Compound, Symmetry, Functional, Formation energy [eV per atom]
lead titanium tin oxide (PbTiSnO6), "P42nm, no. 102", r2SCAN+rVV10, -2.08